Simulation summary

1. Fe2SnSi (P-6m2), at 6 GPa: GGA-PBE V/N 14.6 A^3/atom
2. Sm₂Eu₃Sb₃ (P6₃/mcm): PBE+U formation energy from the elements -0.94 eV per atom